| compound | symmetry | case | functional | remark | result | measured |
|---|---|---|---|---|---|---|
| hexagonal intermetallic Co₂AgAl(112̄0) slab | P6̄m2 | 4.0 Å thin film | HISS | - | electron work function 4.29 eV | - |
| CuSe2Cl | P21/c | sheet, 1 layer | rVV10 | - | hole effective mass mh* harmonically averaged over directions 0.899 mₑ | - |
| trigonal manganese cobalt oxide (Mn₂CoO₆) | P3̄1m | sheet, 1-layer slab | HSE06+D3(BJ) | - | IP 9.61 eV | - |
| orthorhombic AlAgSSe | I2₁2₁2₁ | Ge_Al, 1/8 substitution | HSE06 | doubtful: it includes the strain energy of another functional's geometry | substitutional energy 3.19 eV | - |
| B-Ta2O5 | C2/c | Cd substituting for Ta, 1 in 8 | HSE06 | - | computed widest band gap in the vicinity of the Fermi level 2.162 eV; computed highest occupied to lowest unoccupied eigenvalue gap 2.162 eV; net spin magnetic moment per cell 3 μB; highest spin moment of any atom 1.124 μB | undoped Ta2O5 (phase not stated): band gap = 4.2 eV (300 K) |
| tetragonal intermetallic Mg₃La₄Ag | P4/mmm | Nᵢ[0], vs. pure elements, 32 atoms/cell | SevenNet-0 (machine-learned potential) | - | defect formation energy -2.55 eV | - |
| TiAl5 | Cmmm | (100) surface, 7.9 Å film | LDA | - | average DOS within approximately ±0.2 eV of the Fermi level 0.693 states/eV per atom | - |
| Be4Si4SbNAs6 | P1 | - | WC | doubtful: it includes the strain energy of another functional's geometry | E_form -0.15 eV per atom | - |
| monoclinic AlCo₃WTi₂Ge₂ | Pm | - | LDA | doubtful: it includes the strain energy of another functional's geometry | E_mix (ref. Ti₂WCo₃Ge₃ and Ti₂WCo₃Al₃, both Amm2) 20.39 meV atom⁻¹ | - |
| tetragonal Hf₈B₅C₃ | I4/mmm | - | PBEsol | doubtful | E_mix (ref. HfC and HfB, both Fm3̄m) 18.99 meV atom⁻¹ | - |
| tetragonal intermetallic Ta₄VMo | I4/mmm | - | MACE-MPA-0 (machine-learned potential) | - | atomic volume 17.1 Å3/atom | - |
| monoclinic gallium tantalate (GaTaO₄) | C2/m | - | MACE-MPA-0 (machine-learned potential) | - | atomic volume 12.9 Å3/atom | - |
| alpha-calcium fluoride(311) slab | - | 8.2 Å thin film | PBEsol | - | IP 7.05 eV | CaF2 (Fm-3m): ionisation energy = 11.96 eV (printed as work function, counted from valence band top) |
| rhombohedral ordered CaMg₁.₅Zn₀.₅ | R3̄m | Au_Zn, 1/4 substitution | PBEsol | - | substitutional energy -1.14 eV | - |
| monoclinic Ag₂GeS₃ | Cm | Be_Ge, 1/6 substitution | r2SCAN | - | a 6.994 Å; length of lattice vector b 11.62 Å; length of lattice vector c 6.443 Å; average bond length at the dopant site (4 nearest neighbors) 2.117 Å; change in average atomic volume -2.471 % | - |
| scrutinyite (lead dioxide) | - | Al_Pb, 1/8 substitution | HSE06 | - | computed widest band gap in the vicinity of the Fermi level 0.654 eV; computed highest occupied to lowest unoccupied eigenvalue gap 0.654 eV; net spin magnetic moment per cell 1 μB; highest spin moment of any atom 0.493 μB | undoped PbO2 (β, P42/mnm): optical gap = 1.7 eV |
| Nb3In | Pm-3n | Bi substituting for Nb, 1 in 24 | HSE06 | - | average DOS within approximately ±0.4 eV of the Fermi level 0.768 states/eV per atom | - |
| La2Ru3Ni | R-3m | Sr substituting for La, 1 in 8 | r2SCAN | - | average DOS within approximately ±0.4 eV of the Fermi level 0.861 states/eV per atom | - |
| monoclinic sodium lithium neptunium oxide (Na₂Li₂NpO₅) | Cm | (010)-oriented surface, 4.5 Å thin film | PBEsol | - | average nearest-neighbor distance 2.054 Å; height difference between the highest and lowest nuclei in the film 2.605 Å; shortest interatomic distance 1.956 Å | - |
| orthorhombic ordered Cd₀.₅Hg₀.₅S | Pna2₁ | Au_Hg, 1/8 substitution | r2SCAN | - | computed widest band gap in the vicinity of the Fermi level 0.505 eV; computed highest occupied to lowest unoccupied eigenvalue gap 0.000 eV | - |
| hexagonal intermetallic Y₃PdAl₅ | P6̄2m | - | r2SCAN | - | average DOS within approximately ±0.2 eV of the Fermi level 0.291 states/eV per atom | - |
| GaAlSb2 | I-42d | (110) surface, 17.4 Å film | HSE06 | - | IP 5.03 eV | - |
| hexagonal barium silver gold arsenide (Ba₂AgAuAs₂) | P6̄m2 | (112̄0)-oriented surface, 9.1 Å thin film | PBEsol | - | EA 3.01 eV | - |
| Mn3Ru2CoAs3 | Amm2 | - | MACE-MPA-0 (machine-learned potential) | - | atomic volume 14.4 Å3/atom | - |
| monoclinic V₂KBr₂Cl₄ | C2 | - | PBEsol | - | E_form -1.39 eV per atom | - |
| Zr2TiAu | P4/mmm | - | r2SCAN | - | average DOS within approximately ±0.2 eV of the Fermi level 0.840 states/eV per atom; Fermi velocity averaged over the Fermi surface 2.578 10⁵ m/s | - |
| Hf3TiSe8 | P-3m1 | - | rev-vdW-DF2 | - | E_form -1.29 eV per atom | - |
| CaLaPd4Ga2 | - | (11-20) film, about 9 Å thick, with Ba for the outermost Ca | v2-sregTM | - | computed bandgap 0.00 eV | - |
| SiBiTe₃ | - | Sn_Bi in a sheet, Sn doping level: 25% | LAK | - | computed widest band gap in the vicinity of the Fermi level 1.135 eV; computed highest occupied to lowest unoccupied eigenvalue gap 0.000 eV | - |
| tetragonal silver copper aluminum selenide (AgCuAl₂Se₄) | I4̄2m | (100)-oriented surface, 8.4 Å thin film | r2SCAN | - | average nearest-neighbor distance 2.357 Å; height difference between the highest and lowest nuclei in the film 8.802 Å; shortest interatomic distance 2.208 Å | - |
| cubic intermetallic MnRh₂Ga(110) slab | Fm3̄m | 4.2 Å thin film | LDA | - | spin polarization P close to the Fermi level 38.16 %; highest spin moment of any atom 3.923 μB | - |
| orthorhombic palladium copper selenide (PdCu₂Se₄) | Imma | Se_Pd[0], vs. pure elements, 28 atoms/cell | r2SCAN+D3(BJ)-ATM | - | defect formation energy 1.67 eV | - |